Calculated properties

At the DFT (PBEsol) level, Co21Ge2B6 (Fm-3m) shows a magnetic moment of 0.6 μB/atom. As measured, Co21Ge2B6 (Fm-3m) has a saturation moment per atom of 0.406 μB (tau (Cr23C6 type), per Co atom, extrapolated to 0 K and infinite field).

According to r2SCAN meta-GGA, TaRu (P4/mmm) has a magnetic moment of 0.0 μB/atom.

According to r2SCAN meta-GGA, orthorhombic B4MnVW2 (Pmm2) has a magnetic moment of 0.3 μB/atom.

According to r2SCAN meta-GGA, cotunnite-type CaF2 has a magnetic moment of 0.0 μB/atom.

At the r2SCAN+rVV10 level, wolframite-type O4ScTa shows a magnetic moment of 0.0 μB/atom.

At the rev-vdW-DF2 level, monoclinic Se5Te (C2) shows a magnetic moment of 0.0 μB/atom.

According to r2SCAN meta-GGA, tetragonal O6Sc2U (P42/mnm) has a magnetic moment of 0.0 μB/atom.

At the r2SCAN meta-GGA level, monoclinic In2S4Te (C2/m) shows a magnetic moment of 0.0 μB/atom.

According to r2SCAN meta-GGA, monoclinic IrO5V (C2/c) has a magnetic moment of 0.0 μB/atom.

At the HSE06 hybrid DFT level, triclinic LuMoO4 (P-1) shows a magnetic moment of 0.0 μB/atom.

According to r2SCANh, monoclinic BaNaSbSe3 (P21/c) has a magnetic moment of 0.0 μB/atom.

According to r2SCAN+rVV10, tetragonal VZn2 (I4/mmm) has a magnetic moment of 0.0 μB/atom.

According to r2SCAN meta-GGA, double perovskite O6RuSr2Tb (remark: 4f moments left out) has a magnetic moment of 0.0 μB/atom.

At the DFT (PBEsol) level, hexagonal Ga2Y (P6/mmm) shows a magnetic moment of 0.0 μB/atom.

At the r2SCAN meta-GGA level, monoclinic Nb2O8ZnZr (P2) shows a magnetic moment of 0.0 μB/atom.

According to r2SCAN+rVV10, tetragonal AlF5K2 (P4/mmm) has a magnetic moment of 0.0 μB/atom.

According to r2SCAN+rVV10, orthorhombic AgCs2NbTe4 (Fddd) has a magnetic moment of 0.0 μB/atom.

According to r2SCAN+D4, tetragonal Cl4FSb (I-4) has a magnetic moment of 0.0 μB/atom.

According to r2SCAN+rVV10, SmTmO3 (Pnma) (remark: 4f moments left out) has a magnetic moment of 0.0 μB/atom.

According to r2SCAN0, SrTaF7 (P21/m) has a magnetic moment of 0.0 μB/atom.

At the r2SCAN meta-GGA level, rhombohedral HLa4N3 (R-3m) (remark: the magnetic order is undecided) shows a magnetic moment of 0.0 μB/atom.

At the r2SCAN+rVV10 level, orthorhombic Ga2InN3 (Cmc21) shows a magnetic moment of 0.0 μB/atom.

According to r2SCAN meta-GGA, monoclinic TaTi (P21/m) has a magnetic moment of 0.0 μB/atom.

According to r2SCAN meta-GGA, T′-La2O4Pd has a magnetic moment of 0.0 μB/atom.

According to r2SCAN meta-GGA, orthorhombic O6SY2 (P212121) has a magnetic moment of 0.0 μB/atom.

According to r2SCAN+U, CsTlMnCl4 (P4/nmm) has a magnetic moment of 0.0 μB/atom.

At the r2SCAN meta-GGA level, monoclinic Ag5S6ScSr2 (C2/m) shows a magnetic moment of 0.0 μB/atom.

According to r2SCAN meta-GGA, hexagonal AuGaZr (P-6m2) has a magnetic moment of 0.0 μB/atom.

At the r2SCAN meta-GGA level, cubic InOSc3 (Pm-3m) shows a magnetic moment of 0.0 μB/atom.

At the HSEsol level, BiGa2S4 (P4/nnc) shows a magnetic moment of 0.0 μB/atom.

At the vdW-DF3-opt2 level, In3Te2 (R-3m) shows a magnetic moment of 0.0 μB/atom.

According to r2SCAN meta-GGA, Nd3PS3 (R3c) (remark: 4f moments left out) has a magnetic moment of 0.0 μB/atom.